Calculations on AgCrZrSe4 in Imma with r²SCAN yield a formation energy per atom of -0.99 eV atom⁻¹.
Calculations on SrO2 in P42/mnm with r²SCAN yield a formation energy per atom of -2.01 eV atom⁻¹. When SrO2 (I4/mmm) is measured, the formation enthalpy is -641.42 kJ/mol (298 K).
With r²SCAN, we obtain for BaInAlF6 in P3m1 a formation energy per atom of -3.53 eV atom⁻¹.
With r²SCAN, we obtain for K2MgMo2O8·2H2O in P-1 a formation energy per atom of -1.99 eV atom⁻¹.
Calculations on ScMoF6 in Fm-3m with r2SCAN+U yield a formation energy per atom of -3.53 eV atom⁻¹.
With r2SCAN+rVV10, we obtain for TcBr3 in Pmmn a formation energy per atom of -0.50 eV atom⁻¹.
Calculations on VAs2 in C2/m with r²SCAN yield a formation energy per atom of -0.43 eV atom⁻¹.
With r²SCAN, we obtain for BaCa(CO3)2 in P321 a formation energy per atom of -2.44 eV atom⁻¹.
With r2SCAN+rVV10, we obtain for SnTeSe4 in C2/m a formation energy per atom of -0.21 eV atom⁻¹.
With r²SCAN, we obtain for SrZrSi2O7 in P21/c a formation energy per atom of -3.35 eV atom⁻¹.
Calculations on CaMgSi2O6 in C2/c with r²SCAN yield a formation energy per atom of -3.11 eV atom⁻¹. Measurements on it find a formation enthalpy of -3198.6 kJ/mol (diopside, 298 K, converted from high-temperature calorimetric value, calorimetry).
With r²SCAN, we obtain for Sr2SmCu2TaO8 in P4/mmm a formation energy per atom of -2.64 eV atom⁻¹.
With r²SCAN, we obtain for Ba2InO3Cl in P4/nmm a formation energy per atom of -2.59 eV atom⁻¹.
Calculations on Sr5(BO3)3Br in C2221 with r²SCAN yield a formation energy per atom of -3.04 eV atom⁻¹.
Calculations on ordered In0.5Ga0.5O in R-3m with r²SCAN yield a formation energy per atom of -1.64 eV atom⁻¹.
Calculations on CaY2O4 in Cmcm with r²SCAN yield a formation energy per atom of -3.61 eV atom⁻¹.